Simulation summary

HSE06 on r²SCAN geometries run on amorphous InGaZnO4 of low density (5.53 g/cm³), O atom (bonded to 1 In and 2 Ga; 2.11 Å from the defect) at interstitial H (charge +1; as a hydroxyl; nearest metals In at 2.6 Å, In at 2.6 Å, Zn at 2.8 Å, Ga at 3.0 Å and Ga at 3.0 Å) (remark: such values missed their lab check; a learned potential made the glass) finished: C_Q(¹⁷O) = 4.60 MHz